According to r2SCAN+rVV10, a Si dangling bond (backed by three Si, a model of the Pb1 centre) near the interface of Si4O5N2 on Si(001) (1.0 Å into the Si from interface 2, total charge 0, reaction: Si-H + H′2 → Si-H′ + HH′) (remark: one path at one site in one model; an end point may not be fully relaxed; the same calculation in HSE06 missed its lab check) has an ETS − EIS of 3.19 eV, a reverse activation energy of 3.19 eV and a reaction energy ΔEr (EFS − EIS) of 0.00 eV.
According to RPBE, a Si dangling bond (backed by two N and one O) near the interface of Si2N2O on Si(001) (3.4 Å into the amorphous Si2N2O from interface 2, total charge 0, reaction: Si-H + H′2 → Si-H′ + HH′) (remark: one path at one site in one model; not checked against measurements) has an ETS − EIS of 2.28 eV, a reverse activation energy of 2.28 eV and a reaction energy ΔEr (EFS − EIS) of 0.00 eV.
According to hybrid DFT (HSE06), a C dangling bond (backed by three Si, a C adatom over a second-layer C) near the interface of nitrided SiO2 on the polar faces of 4H-SiC (0.5 Å into the amorphous SiO2 from interface 1, the Si face, (0001), of 4H-SiC against nitrided SiO2, total charge 0, reaction: C• + H2 → C-H + H) (remark: one path at one site in one model; this method missed its lab check) has an ETS − EIS of 0.32 eV, a reverse activation energy of 0.42 eV and a reaction energy ΔEr (EFS − EIS) of -0.10 eV.
At the hybrid DFT (HSE06) level, a dangling bond on Si back-bonded to one Ge, one O and one Si near the interface between SiO2 and Si0.5Ge0.5(001) strained to the Si lattice (0.7 Å into the Si0.5Ge0.5 from interface 2, total charge 0, reaction: Si-H → bare Si + H in a nearby bond) (remark: one path at one site in one model; this method missed its lab check) shows an ETS − EIS of 2.94 eV, a reverse activation energy of 0.76 eV and a reaction energy ΔEr (EFS − EIS) of 2.18 eV.
At the HISS level, a Ge dangling bond (backed by three O) near the interface of nitrided GeO2 on Ge(001) (5.1 Å into the amorphous GeO2 from interface 1, total charge 0, reaction: Ge• + H2 → Ge-H + H) (remark: one path at one site in one model; a doubtful saddle; no saddle lies above both ends; not checked against measurements) shows an ETS − EIS of 0.82 eV.
At the DFT (r2SCAN) level, a Si dangling bond (backed by three Si, a centre of the Pb family) near the interface of interface between SiO2 and Si(001) in model 4 (1.3 Å into the Si from interface 1, total charge 0, reaction: Si• + H2 → Si-H + H) (remark: one path at one site in one model; the released atom ends up bonded, not free; the same calculation in HSE06 missed its lab check) shows an ETS − EIS of 0.53 eV, a reverse activation energy of 0.40 eV and a reaction energy ΔEr (EFS − EIS) of 0.13 eV.
According to hybrid DFT (HSE06), an O vacancy near the interface of amorphous SiO2 on amorphous InGaZnO4 (model 2) (1.8 Å into the amorphous SiO2 from interface 1, total charge 0, reaction: Si-Si + a free H atom → Si• + H-Si, or a bridge of H) (remark: one path at one site in one model; may include a change elsewhere in the stack; not checked against measurements) has an ETS − EIS of 0.06 eV, a reverse activation energy of 2.52 eV and a reaction energy ΔEr (EFS − EIS) of -2.46 eV.
At the hybrid DFT (HSE06) level, an O vacancy near the interface of amorphous HfO2 on amorphous InGaZn4O7 (0.2 Å into the amorphous HfO2 from interface 1, total charge 0, reaction: the O vacancy + H2 → 2 H on its cations) (remark: one path at one site in one model; more than one step, with one saddle converged; not checked against measurements) shows an ETS − EIS of 0.41 eV and a reverse activation energy of 1.98 eV.